V2CrKO7 in P2/c by r²SCAN+U → 2p orbital population per O atom (occupied states) 4.8, DOS-weighted average of E − E_VBM over occupied O 2p states -3.29 eV
SnSc5Si2 in I4/mcm by r²SCAN → 3p orbital population per Si atom (occupied states) 3.3, barycentre of the filled part of the Si 3p band referenced to the Fermi energy -2.67 eV
La2Ti2O7 in Cmc21 by r²SCAN → 2p orbital population per O atom (occupied states) 4.8, DOS-weighted average of E − E_VBM over occupied O 2p states -1.92 eV
BiPt6Sc12 in Im-3 by r²SCAN → 6p orbital population per Bi atom (occupied states) 4.1, barycentre of the filled part of the Bi 6p band referenced to the Fermi energy -3.49 eV
Sn4InAg3Sr2 in P-4m2 by r²SCAN → 5s orbital population per Sn atom (occupied states) 1.5, barycentre of the filled part of the Sn 5s band referenced to the Fermi energy -7.39 eV, 5p orbital population per Sn atom (occupied states) 3.2, barycentre of the filled part of the Sn 5p band referenced to the Fermi energy -2.63 eV
Ba3Co4Ga4 in I-42m by r²SCAN → 5p orbital population per Ba atom (occupied states) 5.9, barycentre of the filled part of the Ba 5p band referenced to the Fermi energy -13.49 eV, 3d orbital population per Co atom (occupied states) 7.8, barycentre of the filled part of the Co 3d band referenced to the Fermi energy -2.00 eV, 4s orbital population per Ga atom (occupied states) 1.5, barycentre of the filled part of the Ga 4s band referenced to the Fermi energy -6.07 eV
Cs2KHfOF5 in I4mm by r²SCAN → 5p orbital population per Cs atom (occupied states) 5.9, DOS-weighted average of E − E_VBM over occupied Cs 5p states -6.56 eV, 3p orbital population per K atom (occupied states) 6.0, DOS-weighted average of E − E_VBM over occupied K 3p states -11.18 eV, 5d orbital population per Hf atom (occupied states) 1.7, DOS-weighted average of E − E_VBM over occupied Hf 5d states -3.08 eV
CdAg2GeS4 in I-42m by r²SCAN → 4p orbital population per Ge atom (occupied states) 2.1, 3p orbital population per S atom (occupied states) 4.8, DOS-weighted average of E − E_VBM over occupied S 3p states -3.07 eV